First-principles data

orthorhombic Ba3Mg2Sn3 (Cmcm, No. 63), (010) surface plane; DFT-r2SCAN; surface energy γ: 0.3 J/m^2
orthorhombic BeGeP2 (Pna21, No. 33), (010) surface plane; DFT-r2SCAN; surface energy γ: 1.0 J/m^2